La3SnO2 (space group Fmmm); LDA; electronic DOS in a window of about ±0.4 eV centered on the Fermi energy 0.467 states/eV per atom
MgScCo2Ni2 (space group Imm2); r²SCAN+rVV10; electronic DOS in a window of about ±0.4 eV centered on the Fermi energy 0.703 states/eV per atom; spin polarization near the Fermi level -42.03 %; largest single-site spin moment (m_max) 1.656 μ_B; ΔH_mix relative to MgScNi4 (F-43m) and MgScCo4 (F-43m) 23.98 meV atom⁻¹
Cu1 Li3 Ni8 (space group #164); mBEEF; electronic DOS in a window of about ±0.4 eV centered on the Fermi energy 0.650 states/eV per atom; spin polarization near the Fermi level -55.55 %; largest single-site spin moment (m_max) 0.733 μ_B
In2GaBSb4 (space group Pmm2); r²SCAN+SOC; electronic DOS in a window of about ±0.4 eV centered on the Fermi energy 0.069 states/eV per atom
Pb1 Ta3 (space group #65); GGA-PBEsol; electronic DOS in a window of about ±0.4 eV centered on the Fermi energy 0.711 states/eV per atom; ω_max(Γ) of the simulation cell 185.6 cm⁻¹
Nb2Ni3RhAl6 (space group I4mm); r²SCAN+rVV10; electronic DOS in a window of about ±0.4 eV centered on the Fermi energy 0.453 states/eV per atom
In2 Pb1 Sn1 (space group #22); PBEsol+D3(BJ); electronic DOS in a window of about ±0.4 eV centered on the Fermi energy 0.493 states/eV per atom
Hf1 Nb1 Ru1 Zn1 (space group #139); optB88-vdW (remark: doubtful: it relaxed to a cell whose proportions differ from the given one's by over 8%); electronic DOS in a window of about ±0.4 eV centered on the Fermi energy 0.886 states/eV per atom
Cu4 Ni1 (space group #87); mBEEF; electronic DOS in a window of about ±0.4 eV centered on the Fermi energy 0.478 states/eV per atom
C2 Ti2 W1 (space group #8); HSE; electronic DOS in a window of about ±0.4 eV centered on the Fermi energy 0.183 states/eV per atom
Hf2 Nb1 O8 Sn1 (space group #35); GGA-PBEsol; electronic DOS in a window of about ±0.4 eV centered on the Fermi energy 0.217 states/eV per atom; VRH shear modulus G 90.88 GPa; Hill Young's modulus EH 233.9 GPa; Hill-averaged Poisson ratio 0.287; longitudinal sound velocity vl (polycrystalline) 6.247 km/s; transverse wave speed cT in a polycrystalline solid 3.416 km/s
Cl4 Cs2 F1 Zn1 (space group #123); HSE; electronic DOS in a window of about ±0.4 eV centered on the Fermi energy 0.622 states/eV per atom; C11 3.61 GPa; C12 20.58 GPa; C13 14.02 GPa; C33 33.80 GPa; C44 13.51 GPa